Calculated properties

Calculations on an H atom (neighbours Ga at 1.57 Å (which has 3 O), In at 2.17 Å (5 O); nearest O at 2.54 and 2.72 Å) at an O vacancy with one H 3.6 Å away (charge 0; as H on metal; the missing O was bonded to 1 In, 2 Ga and 1 Zn; the metals nearest to the vacant site are Ga at 1.8 Å, Zn at 2.7 Å, Ga at 3.0 Å, Ga at 3.4 Å and Ga at 3.7 Å) in low-density a-InGaZnO4 (ρ = 4.75 g/cm³) with r2SCAN meta-GGA (remark: a learned potential made the glass; this form is never the stable one in HSE06) yield a net s spin on the atom (in its PAW sphere) of 0.003 electrons.
With r2SCAN meta-GGA, we obtain for an In atom (neighbours O at 2.06, 2.10, 2.16, 2.23 and 2.37 Å; nearest metal Zn at 3.14 Å; 4.61 Å from the defect) at an O vacancy (charge +1; the missing O was bonded to 2 In and 2 Zn; nearest metals Zn at 2.1 Å, In at 2.1 Å, Zn at 2.2 Å, In at 2.3 Å and Ga at 3.7 Å) in amorphous In-Ga-Zn oxide (In:Ga:Zn = 5:1:6) (remark: a learned potential made the glass; the structure isn't a minimum in HSE06; it may ionize in a larger cell; this form is never the stable one in HSE06) a net s spin on the atom (in its PAW sphere) of 0.005 electrons, a net p spin on the atom (in its PAW sphere) of 0.001 electrons and a net d spin on the atom (in its PAW sphere) of 0.000 electrons.
With HSE06 on r2SCAN geometries, we obtain for an H atom (neighbours Ga at 1.51 Å (which has 3 O), Zn at 2.15 Å (4 O); nearest O at 2.14 and 2.47 Å) at an O vacancy with one H 3.4 Å away (charge 0; as H on metal; the missing O was bonded to 2 Ga and 1 Zn; the metals nearest to the vacant site are Ga at 1.3 Å, Ga at 2.0 Å, Zn at 2.6 Å, Zn at 3.1 Å and Zn at 3.4 Å) in amorphous 1:1:2 indium-gallium-zinc oxide (remark: a learned potential made the glass; this form is never the stable one in HSE06) a net s spin on the atom (in its PAW sphere) of 0.001 electrons.
Calculations on an In atom (neighbours O at 2.03, 2.09, 2.14, 2.24 and 2.46 Å; nearest metal Ga at 3.19 Å; 2.17 Å from the defect) at an O vacancy with one H 2.3 Å away (charge 0; as H on metal; the missing O was bonded to 1 In and 2 Ga; the metals nearest to the vacant site are Ga at 1.7 Å, Ga at 2.0 Å, In at 2.2 Å, Zn at 3.1 Å and Ga at 3.2 Å) in amorphous In-Ga-Zn oxide (In:Ga:Zn = 1:4:1) with r2SCAN meta-GGA (remark: a learned potential made the glass; this form is never the stable one in HSE06) yield a net s spin on the atom (in its PAW sphere) of 0.007 electrons, a net p spin on the atom (in its PAW sphere) of 0.005 electrons and a net d spin on the atom (in its PAW sphere) of 0.003 electrons.
Calculations on an O atom (neighbours Ga at 1.84 Å (which has 4 O), Ga at 1.87 Å (4 O), Zn at 1.99 Å (3 O); 3.4 Å from the defect) at an O vacancy (charge +1; the missing O was bonded to 2 Ga and 2 Zn; nearest metals Zn at 1.8 Å, Zn at 1.8 Å, Ga at 2.1 Å, Ga at 2.4 Å and Ga at 3.5 Å) in amorphous Ga-Zn-O with Ga:Zn = 2:1 with HSE06 on r2SCAN geometries (remark: a learned potential made the glass; this form is never the stable one in HSE06) yield a net s spin on the atom (in its PAW sphere) of 0.005 electrons and a net p spin on the atom (in its PAW sphere) of 0.034 electrons.
With r2SCAN meta-GGA, we obtain for an O atom (neighbours Ga at 1.91 Å (which has 3 O), Zn at 2.01 Å (4 O), Zn at 2.09 Å (4 O), Zn at 2.11 Å (4 O); 3.04 Å from the defect) at an O vacancy holding one H (charge 0; as H on metal; the missing O was bonded to 1 Ga and 2 Zn; nearest metals Ga at 1.6 Å, Zn at 1.9 Å, Zn at 1.9 Å, Zn at 2.9 Å and Ga at 3.2 Å) in amorphous Ga-Zn-O with Ga:Zn = 1:5 (remark: a learned potential made the glass; it may ionize in a larger cell; this form is never the stable one in HSE06) a net s spin on the atom (in its PAW sphere) of 0.006 electrons and a net p spin on the atom (in its PAW sphere) of 0.055 electrons.